CsKRuI6 (#166), 2/2 SL
functional: SevenNet-l3i5 (machine-learned potential)
cell volume per atom: 43.0 Å³ per atom